r2SCAN predicts that Fe3Pd2Pt in Cmmm has an average net Bader charge per Fe atom of 0.65 e, an average net Bader charge per Pd atom of -0.51 e and an average net Bader charge per Pt atom of -0.92 e. r2SCAN predicts that trigonal CuScSe2 in P3m1 has a G of 32.1 GPa, a Young's modulus (Y) of 84.4 GPa, a Poisson ratio (ν) of 0.32, a mass per unit volume of 5.29 g cm⁻³, a bulk modulus B of 76.1 GPa and a Ranganathan–Ostoja-Starzewski anisotropy index of 0.39. In the lab, CuScSe2 (trigonal, P-3) shows a density of 5.39 g/cm³ (X-ray). r²SCAN+rVV10 predicts that orthorhombic Sn2(BF4)F3 in Pnma has an electron effective mass m* of 0.84 m0. r²SCAN+U predicts that monoclinic FePdTeO6 in C2 has an E_form of -1.08 eV atom⁻¹. HSE06 gives Ag7InF12 in R-3 a calculated single-spin-channel band gap of 2.98 eV. r2SCAN gives FeIr5In4 in P4/mmm a ρλ product along the least favorable axis of 37.7 ×10⁻¹⁶ Ω m². r2SCAN predicts that hexagonal Mg3Pt in P63/mmc has a spectral width of the indefinite-permittivity range of 0.00 eV and a mean interband ε″ (800–2500 nm) of 26. r2SCAN gives orthorhombic BaNiP in Cmce a real part of the dielectric function at 633 nm of 2.3 and an imaginary part of the relative permittivity at 633 nm of 9.6. r2SCAN predicts that tetragonal K2ZnSiTe4 in I-42m has a r2SCAN band gap without spin-orbit coupling of 1.21 eV. r2SCAN predicts that orthorhombic Cr2FeIr6 in Fmmm has an average net Bader charge per Cr atom of 1.02 e, an average net Bader charge per Fe atom of 0.64 e and an average net Bader charge per Ir atom of -0.45 e. HSE06 gives NaSr3Cl7 in Cmcm a calculated electronic band gap of 6.03 eV. r2SCAN predicts that Rh4In3Ga in P4/mmm has a calculated electronic band gap of 0.00 eV. r2SCAN gives tetragonal NbPd2Al3 in P4/mmm a spectral width of the indefinite-permittivity range of 0.00 eV and a mean interband ε″ (800–2500 nm) of 33. r²SCAN+U predicts that rhombohedral K3Tl3NiF8 in R-3m has a T_CW of -0.35 K. r2SCAN predicts that monoclinic Mg2Ag6Zn3 in C2/m has a real part of the dielectric function at 633 nm of -13 and an imaginary part of the relative permittivity at 633 nm of 12. r2SCAN predicts that HfGe in Cmcm has a reflectance (λ = 450 nm) of 46 %, a reflectance (λ = 550 nm) of 51 %, a reflectance (λ = 633 nm) of 51 % and a reflectance (λ = 650 nm) of 51 %. r2SCAN predicts that orthorhombic MgCd2S3 in Cmc21 has an elastic stiffness constant C44 of 16.1 GPa, an elastic stiffness constant C55 of 16.0 GPa and an elastic stiffness constant C66 of 17.5 GPa. r²SCAN+rVV10 predicts that monoclinic Ag4SbTe4 in C2/m has an Ag 4d electron count per atom (filled states) of 9.9, a centre of gravity of the occupied Ag 4d states with respect to the Fermi energy of -4.16 eV, a Sb 5s electron count per atom (filled states) of 1.9, a centre of gravity of the occupied Sb 5s states with respect to the Fermi energy of -8.91 eV, a Sb 5p electron count per atom (filled states) of 2.7 and a Te 5s electron count per atom (filled states) of 1.9. r2SCAN gives hexagonal Au2InSb in P-6m2 a reflectance (λ = 450 nm) of 68 %, a reflectance (λ = 550 nm) of 75 %, a reflectance (λ = 633 nm) of 72 % and a reflectance (λ = 650 nm) of 70 %. r²SCAN+rVV10 gives tetragonal LaIrSb in I41md a ρλ product along the least favorable axis of 41.2 ×10⁻¹⁶ Ω m². r²SCAN+rVV10 predicts that RbBiCuCl6 in C2 has an electron mass 13° off the [101] direction of 4.5 m0, an electron m* (∥ b) of 8.2 m0 and an electron mass 13° off the [10−1] direction of 14 m0. r²SCAN+SOC gives monoclinic RbV2SbO8 in C2/m a valence-band spin splitting of 0.00 meV, a k-linear spin-splitting coefficient of the valence band of 0.00 eV Å, a CB spin splitting of 0.00 meV and a CB spin-splitting coefficient α of 0.00 eV Å. r2SCAN gives hexagonal Y5In3Al in P63/mcm an average net Bader charge per Y atom of 1.41 e, an average net Bader charge per In atom of -1.97 e and an average net Bader charge per Al atom of -1.15 e. HSE06 gives rhombohedral CsCo2MnBr8 in R-3 a calculated single-spin-channel band gap of 4.56 eV.